Within r²SCAN+rVV10, monoclinic ScSbTe3 [P2_1/m, no. 11] is found to have an incompressibility of 28 GPa.